When LiO12Ra4Sb3 (Im-3m, #229) is calculated with DFT-r2SCAN, the formation energy is -2.29 eV/atom. We ran DFT-r2SCAN on Au2Ba4O (P21/m, #11) and found that its calculated band gap with spin-orbit coupling is 0.00 eV.